- lanthanum orthoantimonate (Pbcn), (001) face, film thickness 7.7 Å: PBE0@PBE ionization potential 7.97 eV
- Pb$_{2}$SnSe$_{3}$ (P$\bar{3}$m1), substitutional In impurity at the Sn site (InSn), 1 out of 4: PBEsol (remark: doubtful: it includes the strain energy of another functional's geometry) substitution energy 0.27 eV
- NaLiAl2O4 (C2/m): PBE (remark: doubtful: it includes the strain energy of another functional's geometry) energy of formation -2.61 eV per atom
- ScInN2 (P4/mmm), (110) surface, 11.4 Å film: PBE ionization potential 3.76 eV
- In3GaSe4 (P3m1), Sb substituting for Se (site 2 of 4), 1 in 16: MACE-MPA-0+D3(BJ) (machine-learned potential) substitution energy 1.65 eV
- Ru2NiCu (R-3m), (11-20) surface, 6.5 Å film: PBEsol density of states within about 0.2 eV of the Fermi level 1.299 states/eV per atom
- ordered Sn$_{0.25}$Si$_{0.25}$Ge$_{0.5}$ (P$\bar{4}$m2): GFN1-xTB (tight binding) volume 25.2 Å³ per atom
- SiGe$_{2}$N$_{4}$ (P2$_{1}$/m): PBEsol lattice constant a 7.878 Å, lattice constant b 3.022 Å, lattice constant c 7.911 Å
- zinc-blende scandium(III) nitride, substitutional Cd impurity at the Sc site (CdSc), 1 out of 16: PBE (remark: doubtful: it includes the strain energy of another functional's geometry) substitution energy 5.58 eV
- ScTaMnCo (P4mm), (110) face, film thickness 8.6 Å: PBE (remark: doubtful) work function 4.15 eV
- ordered Cd$_{0.5}$Zn$_{0.5}$S$_{0.5}$Se$_{0.5}$ (Pmm2), neutral Se-on-S antisite defect (SeS), biaxially strained by +0.75% in the (100) plane (tetragonal {100}), cell of 32 atoms: PBEsol mean outward shift of the defect site's first shell of neighbours 0.090 Å, largest shift of a host atom 0.096 Å
- orthorhombic tridymite (silicon(IV) oxide) (C222$_{1}$), (110) face, film thickness 4.4 Å: PBE0@PBE calculated band gap 8.11 eV [observed: bulk SiO2 (phase not stated): band gap 9.0 eV (300 K)]